Calculated properties

lead tellurate (space group C2/c, no. 15) was studied in HSE06, where its theoretical direct band gap equals 3.24 eV, its theoretical band gap in the presence of spin-orbit coupling equals 3.09 eV and its theoretical smallest same-k valence-to-conduction gap with SOC equals 3.16 eV.

C14H12Cl4Sn (space group C2/c, no. 15) was studied in r2SCAN+rVV10 shifted to the HSE06 gap, where its direct-transition absorption onset at α = 1 × 10⁴ cm⁻¹ equals 4.04 eV, its theoretical optical absorption onset relative to E_g equals 0.32 eV, its direct-transition absorption onset at α = 10 × 10⁴ cm⁻¹ equals 4.05 eV, its optical absorption coefficient for vertical transitions at a wavelength of 589 nm equals 0.00 per μm and its theoretical maximum power conversion efficiency of a 0.5 μm thick solar cell from direct absorption equals 0.0 %.